DFT results

1. Fe<sub>4</sub>Co<sub>2</sub>SnSi (P-4m2, no. 115): PBEsol average DOS within approximately ±0.4 eV of the Fermi level 0.738 states/eV per atom, spin polarisation of the electronic states near the Fermi level -15.21 %, max. atomic spin moment m<sub>s</sub> 2.761 μ_B